Computed values

At the DFT (r2SCAN) level, tetragonal ordered Sr5Mg0.5Cd0.5 [I4/mmm, no. 139] shows a formation enthalpy of -0.06 eV per atom.

Experiment gives unstrained BiCuSeO (ZrSiCuAs type, P4/nmm) a band gap of 0.82 eV. According to r²SCAN0, tetragonal BiCuSeO [P4/nmm, no. 129] (+1.5% biaxial strain in the (001) plane, other dimensions held) (remark: doubtful) has a theoretical E_g of 1.93 eV.